DFT results

compound & symmetry & method & remark & result \\
\hline
rubidium cerium tin sulfide (Rb$_{3}$Ce$_{2}$SnS$_{6}$) & C2/m & r2SCAN+rVV10 & - & states at Fermi level with spin-orbit coupling 0.93 per eV per atom \\
Ba-Au-Zn compound BaAuZn$_{2}$ & Cmcm & r2SCAN & - & reflectance (450 nm) 52 %; reflectance (550 nm) 57 %; reflectance (633 nm) 61 %; reflectance (650 nm) 62 % \\
Y-Rh-Ag compound Y$_{3}$Rh$_{2}$Ag & P4/mmm & r2SCAN & metallic, and in good metals electrons carry most of the heat & electronic thermal conductivity by Wiedemann Franz at 300 K 53 W/(m K); bulk over shear modulus 3.02; longitudinal sound speed 4.26 km/s; transverse sound speed 2.04 km/s; mean sound speed 2.30 km/s; Debye temperature 247 K; minimum lattice thermal conductivity 0.60 W/(m K) \\
potassium neptunium sulfide (K$_{2}$Np$_{2}$S$_{5}$) & Cmce & HSE06 & - & computed least direct gap 0.67 eV \\
C14 TiMn$_{2}$ & - & r2SCAN & - & elastic constant (C11) 215 GPa; elastic constant (C12) 19.4 GPa; elastic constant (C13) 23.9 GPa; elastic constant (C33) 222 GPa; elastic constant (C44) 86.7 GPa \\
C$_{5}$H$_{12}$ClN$_{3}$O$_{2}$ & P2$_{1}$ & r2SCAN+rVV10 & - & hole mass (along b) 3.2 m_e; hole mass (at 2° from c) 22 m_e \\
CuMg$_{2}$(PO$_{4}$)$_{2}$ & P$\bar{1}$ & r2SCAN & - & bulk modulus 92 GPa \\
calcium lanthanum manganese oxide (CaLa$_{3}$Mn$_{4}$O$_{12}$) & Pm & r2SCAN+U & - & mean Bader charge (Ca) 1.62 e; mean Bader charge (La) 2.16 e; mean Bader charge (Mn) 1.85 e; mean Bader charge (O) -1.29 e \\